At the DFT-PBE level, NiMnP [P-62m] shows a density of states within about 0.2 eV of the Fermi level of 0.619 states/eV per atom, a spin polarisation near the Fermi level of -62.35 % and a largest spin moment on one atom of 2.400 μB.

At the rev-vdW-DF2 level, CuGeAl2S5 [P3m1] (remark: doubtful) shows a density of states within about 0.2 eV of the Fermi level of 0.354 states/eV per atom.

At the DFT-PBE level, CoAu2Cu [C2/m] (at 6 GPa) shows a density of states within about 0.2 eV of the Fermi level of 0.924 states/eV per atom, a spin polarisation near the Fermi level of -70.06 % and a largest spin moment on one atom of 1.670 μB.

According to GFN1-xTB (tight binding), Si7C [Cm] has a density of states within about 0.2 eV of the Fermi level of 0.113 states/eV per atom.

According to DFT-r2SCAN, ordered Hf0.6Zr0.4N [R-3m] (at 12 GPa) has a density of states within about 0.2 eV of the Fermi level of 0.305 states/eV per atom.

According to PW91, ordered Ge0.125Sn0.875 [P-43m] (remark: doubtful) has a density of states within about 0.2 eV of the Fermi level of 0.094 states/eV per atom.

At the DFT-PBEsol level, Ag2CuSn [P2_1/m] (+1% uniaxial strain along [001], other dimensions held) shows a density of states within about 0.2 eV of the Fermi level of 0.250 states/eV per atom, an energy relative to the unstrained cell of 0.529 meV/atom and a uniaxial stress, positive in tension of 1.145 GPa.

At the DFT-r2SCAN level, epsilon-TiH2 [I4/mmm] (-1.6% biaxial strain in the (001) plane) shows a density of states within about 0.2 eV of the Fermi level of 0.469 states/eV per atom, a mean Fermi velocity of 2.130 10⁵ m/s, an energy relative to the unstrained cell of 2.426 meV/atom and a mean in-plane stress, positive in tension of -2.171 GPa.

At the optB88-vdW level, WC-type NbN [P-6m2] (+3.6% shear strain between [1-100] and [11-20]) shows a density of states within about 0.2 eV of the Fermi level of 0.112 states/eV per atom, an energy relative to the unstrained cell of 8.065 meV/atom and a shear stress of 6.627 GPa.

According to DFT-PBEsol, A15 Nb3In has a density of states within about 0.2 eV of the Fermi level of 1.557 states/eV per atom.

At the PW91 level, RuNiSi4 [R-3m] (at 12 GPa) shows a density of states within about 0.2 eV of the Fermi level of 0.320 states/eV per atom.

At the DFT-PBEsol level, Ni4N [P-43m] (+1% biaxial strain in the (001) plane) shows a density of states within about 0.2 eV of the Fermi level of 0.890 states/eV per atom, an energy relative to the unstrained cell of 0.061 meV/atom and a mean in-plane stress, positive in tension of 0.116 GPa.

At the DFT-PBE level, InGa2Bi3 [I-4m2] (+2% biaxial strain in the (001) plane) shows a density of states within about 0.2 eV of the Fermi level of 0.148 states/eV per atom, an energy relative to the unstrained cell of 3.872 meV/atom and a mean in-plane stress, positive in tension of 0.844 GPa.

At the MS2 level, LiRuY2 [Fm-3m] shows a density of states within about 0.2 eV of the Fermi level of 0.650 states/eV per atom and a mean Fermi velocity of 4.476 10⁵ m/s.

At the DFT-PBE level, ordered V3Ge0.5Si0.5 [Pm-3] shows a density of states within about 0.2 eV of the Fermi level of 1.419 states/eV per atom.

At the DFT-r2SCAN level, MnFeNi2 [P4/mmm] shows a density of states within about 0.2 eV of the Fermi level of 0.539 states/eV per atom, a mean Fermi velocity of 4.834 10⁵ m/s, a spin polarisation near the Fermi level of -48.53 % and a largest spin moment on one atom of 3.681 μB.

According to WC, potarite (PdHg) [P4/mmm] (+3% biaxial strain in the (001) plane) has a density of states within about 0.2 eV of the Fermi level of 0.403 states/eV per atom, a mean Fermi velocity of 7.614 10⁵ m/s and a mean in-plane stress, positive in tension of 1.395 GPa.

According to DFT-PBEsol, a 2D form of WMo2ReTe8 has a density of states within about 0.2 eV of the Fermi level of 0.334 states/eV per atom, a spin polarisation near the Fermi level of 6.65 % and a largest spin moment on one atom of 0.235 μB.

At the SCAN level, BiTi2SbO6 [Cm] shows a density of states within about 0.2 eV of the Fermi level of 0.218 states/eV per atom, a spin polarisation near the Fermi level of 71.15 % and a largest spin moment on one atom of 0.725 μB.

At the DFT-r2SCAN level, AuPd3 [Pm-3m] (on the lattice of AuAg3) shows a density of states within about 0.2 eV of the Fermi level of 1.273 states/eV per atom.

At the DFT (LDA) level, HfSi [Cmmm] shows a density of states within about 0.2 eV of the Fermi level of 0.374 states/eV per atom.

According to DFT-PBE, CoNi2RhAl4 [Pmmm] has a density of states within about 0.2 eV of the Fermi level of 0.527 states/eV per atom.

According to DFT (LDA), Fe3Pd [Pm-3m] (remark: not the ground state; doubtful) has a density of states within about 0.2 eV of the Fermi level of 1.754 states/eV per atom, a mean Fermi velocity of 2.507 10⁵ m/s, a spin polarisation near the Fermi level of 36.37 % and a largest spin moment on one atom of 1.519 μB.

At the DFT-PBE level, ordered ReS1.5Te0.5 [P3m1] (on the lattice of Nb2S3Te) shows a density of states within about 0.2 eV of the Fermi level of 0.864 states/eV per atom.

At the DFT-PBE level, CoNi2Cu [R3m] shows a density of states within about 0.2 eV of the Fermi level of 1.093 states/eV per atom, a mean Fermi velocity of 2.829 10⁵ m/s, a spin polarisation near the Fermi level of -66.54 % and a largest spin moment on one atom of 1.668 μB.

According to AM05, hexagonal Ni2In (remark: doubtful) has a density of states within about 0.2 eV of the Fermi level of 0.626 states/eV per atom.

According to PBE+D3, HgPSe2 [R-3m] has a density of states within about 0.2 eV of the Fermi level of 0.493 states/eV per atom and a mean Fermi velocity of 6.798 10⁵ m/s.

According to PBE+SOC, IrInBi [F-43m] has a density of states within about 0.2 eV of the Fermi level of 0.437 states/eV per atom and a mean Fermi velocity of 6.179 10⁵ m/s.

At the DFT (LDA) level, AgBiSe2 [P4/mmm] shows a density of states within about 0.2 eV of the Fermi level of 0.281 states/eV per atom.

According to DFT-PBEsol, Li2Fe2PAs [P4mm] (-0.75% uniaxial strain along [001]) has a density of states within about 0.2 eV of the Fermi level of 0.567 states/eV per atom.

According to DFT-PBEsol, Co2PtNi2 [R3m] has a density of states within about 0.2 eV of the Fermi level of 1.194 states/eV per atom, a spin polarisation near the Fermi level of -72.69 % and a largest spin moment on one atom of 1.754 μB.

At the DFT-PBEsol level, W3GeSi5 [Cm] (remark: doubtful) shows a density of states within about 0.2 eV of the Fermi level of 0.122 states/eV per atom.